{"formula": "ScZrZn2", "sg": "P4/mmm", "xc": "SevenNet-0 (machine-learned potential)", "ΔE_f [eV atom⁻¹]": -0.32}
{"formula": "Ca₃MgO₄", "sg": "Pmmm, No. 47", "xc": "MACE-MPA-0 (machine-learned potential)", "ΔE_f [eV atom⁻¹]": -2.96}